DFT results

Calculations on B2 YIn (Pm-3m) with PBEsol yield a bulk modulus of 64 GPa.

With r2SCAN, we obtain for Na3As-type Li<sub>3</sub>P(11-20) surface (t<sub>film</sub> = 4.2 Å) an ionization energy of 3.19 eV.

Calculations on Ti<sub>2</sub>N<sub>2</sub>O (Cmc2<sub>1</sub>) with PBE yield a volume of 16.7 Å³ per atom.

With MACE-MPA-0 (machine-learned potential), we obtain for RuTiO<sub>3</sub> (R3c) a formation energy of -2.08 eV per atom.

Calculations on a (100) film of CoAl (about 8 Å thick (on the ordered crystal's own axes)) with LDA yield a density of states within about 0.2 eV of the Fermi level of 1.097 states/eV per atom, a spin polarisation near the Fermi level of -32.56 % and a largest spin moment on one atom of 0.863 μB.

Calculations on W2Si3Ge (Amm2) with r2SCAN+rVV10 yield a computed band gap of 0.00 eV.

Calculations on S substituting for Cl in BaPCl (Cc) (under -3% of biaxial strain in the (001) plane (on the ordered crystal's own axes), 25% S) with r2SCAN (remark: doubtful: the moment doesn't fit the electron count, so bands are partly filled on this k-mesh) yield a net spin moment of the cell of 0.557 μB and a largest spin moment on one atom of 0.123 μB.

Calculations on Ni substituting for Pd in EuPd2 (Fd-3m) (25% Ni) with PBE yield a net spin moment of the cell of 13.88 μB and a largest spin moment on one atom of 6.717 μB.

Calculations on Heusler Ni<sub>2</sub>MnGe(110) surface (Fm-3m) (t<sub>film</sub> = 6.2 Å) with CHGNet 0.3.0 (machine-learned potential) yield a surface energy of 0.86 J/m².

Calculations on a freestanding sheet of WO<sub>2</sub> (P6<sub>3</sub>/mmc) (3L) with PBE0@PBE yield an ionization energy of 6.86 eV.

With PBE, we obtain for WNb<sub>2</sub>CN<sub>2</sub> (P3m1) a lattice constant a of 2.948 Å, a lattice constant c of 8.640 Å, a density of 10.46 g/cm³, a mean distance to the nearest neighbour of 2.205 Å and a shortest distance between two atoms of 2.171 Å.

With PBEsol+D3(BJ), we obtain for 2H-ZnS a computed band gap of 1.96 eV. Measurements on ZnS (P63mc) find a band gap of 3.91 eV (2H, 2 K, gap at Gamma).

Calculations on ordered In<sub>0.5</sub>Ga<sub>0.5</sub>As(100) surface (Pmn2<sub>1</sub>) (t<sub>film</sub> = 8.3 Å) with PBE yield a computed smallest direct gap of 1.152 eV. In the lab, bulk In0.5Ga0.5As (alloy, F-43m) shows a band gap of 0.75 eV.

Calculations on a neutral N vacancy (site 1 of 6) in Al<sub>2</sub>Ga<sub>3</sub>InN<sub>6</sub> (P3m1) (vs. pure elements, 36 atoms/cell) with SevenNet-0 (machine-learned potential) yield a formation energy of 3.85 eV.

Calculations on a freestanding sheet of ordered GaSe<sub>0.5</sub>S<sub>0.5</sub> (P-3m1) (4L) with PBE+D3(BJ) yield an ionization energy of 5.57 eV.

Calculations on a neutral Cl vacancy in LaTeCl (Pnma) (vs. pure elements, 24 atoms/cell) with PBEsol yield a formation energy of 3.40 eV.

With PBE+D3(BJ), we obtain for SnHfS<sub>3</sub>Se (Cm) a formation energy of -1.00 eV per atom.

Calculations on the (001) surface of Fe2As (P4/nmm) (11.6 Å film) with r2SCAN yield a density of states within about 0.2 eV of the Fermi level of 0.645 states/eV per atom, a spin polarisation near the Fermi level of -16.21 % and a largest spin moment on one atom of 2.747 μB.

Calculations on rutile TiO<sub>2</sub>(100) surface (P4<sub>2</sub>/mnm) (t<sub>film</sub> = 9.2 Å) with HSE06 yield a computed smallest direct gap of 3.939 eV. In the lab, bulk TiO2 (rutile, P42/mnm) shows a smallest direct gap of 3.2 eV.

With PBE, we obtain for Ga<sub>5</sub>PAs<sub>2</sub>Sb<sub>2</sub>(11-20) surface (R3m) (t<sub>film</sub> = 6.2 Å) an electron affinity of 4.71 eV.

With PBEsol, we obtain for Ge substituting for Si in a sheet of SnSiTe (25% Ge) a work function of 4.85 eV.

With PBE+D3, we obtain for Al<sub>2</sub>InSb<sub>3</sub>(11-20) surface (P3m1) (t<sub>film</sub> = 8.9 Å) an electron affinity of 3.95 eV.

Calculations on neutral interstitial B in Pt (Fm-3m) (simulation box of 27 atoms) with PBE (remark: doubtful) yield a density of states within about 0.4 eV of the Fermi level of 1.402 states/eV per atom.

With PET-OMat-S (machine-learned potential), we obtain for Mo<sub>3</sub>TaN<sub>4</sub> (P-6m2) a shear modulus (Hill average) of 223.5 GPa, a Young's modulus (Hill average) of 554.6 GPa, an elastic constant C11 of 611.2 GPa, an elastic constant C12 of 226.4 GPa, an elastic constant C13 of 193.0 GPa and an elastic constant C33 of 771.6 GPa.